Q: What does DFT (r2SCAN) give for ZrRhGa (Pnma)?
A: The bulk modulus is 158 GPa.

Task: estimate the SCAN+rVV10 result for trigonal ReMoNb₂Se₈ (P3m1).
Answer: density of states within about 0.4 eV of the Fermi level 0.496 states/eV per atom

Q: What does WC give for hexagonal Ga₂IrBa (P6₃/mmc)?
A: The computed band gap is 0.00 eV.

Q: What does DFT (r2SCAN) give for rhombohedral B₅AlN₄P₂ (R3) (under biaxial strain of -0.5% in the (0001) plane)?
A: The volume is 8.9 Å³/atom.

Task: estimate the DFT (r2SCAN) result for tetragonal NbZr₂HfS₈ (I4/mmm).
Answer: volume 19.8 Å³/atom

Task: estimate the hybrid DFT (HSE06) result for B2 CuPd.
Answer: density of states within about 0.2 eV of the Fermi level 0.205 states/eV per atom and mean Fermi velocity 10.02 10⁵ m/s

Task: estimate the DFT (r2SCAN) result for In4NPAs2 (P-4m2).
Answer: volume 24.0 Å³/atom

Q: What does DFT (r2SCAN) give for Mn5PtPdNi3 (Amm2)?
A: The magnetic moment is 2.31 μB/atom.

Q: What does DFT (PBEsol) give for hexagonal Ga₂InAu₂ (P6₃/mmc) (+3% strain along [0001], no Poisson relaxation)?
A: The density of states within about 0.2 eV of the Fermi level is 0.330 states/eV per atom, the energy relative to the unstrained cell is 8.818 meV/atom and the uniaxial stress, positive in tension is 4.761 GPa.

Task: estimate the DFT (LDA) result for monoclinic In₄CuAg₂ (C2/m) (P = 1 GPa).
Answer: density of states within about 0.2 eV of the Fermi level 0.373 states/eV per atom

Task: estimate the AM05 result for cubic TlBiF₆ (Fm3̄m) (+2.4% strain along [001], no Poisson relaxation).
Answer: computed band gap 2.00 eV

Task: estimate the DFT (LDA) result for monoclinic Al₄CoNb₂ (Cm).
Answer: magnetic moment 0.05 μB/atom